Ta3Se4 [P63/m] by r²SCAN => unit-cell edge length a 10.12 Å, length of lattice vector c 3.440 Å, D_calc 9.349 g/cm^3, ⟨dNN⟩ 2.608 Å, minimum nearest-neighbour distance 2.588 Å
BiAuBaSe3 [P21/m] by PBEsol => unit-cell edge length a 8.649 Å, lattice parameter b 4.246 Å, length of lattice vector c 9.360 Å, D_calc 7.747 g/cm^3, ⟨dNN⟩ 2.853 Å, lattice parameter β (conventional cell) 103.3 degrees
γ-CuTi-type AgTi, Bi_{Ti}, 1 out of 16 by r²SCAN => unit-cell edge length a 2.905 Å, length of lattice vector c 8.247 Å, average of the 12 shortest interatomic distances from the doping site 2.947 Å, volumetric strain based on volume per atom 1.531 %
Ni8PtCoFe2 [P2/m] by PBEsol => unit-cell edge length a 5.010 Å, lattice parameter b 3.500 Å, length of lattice vector c 7.891 Å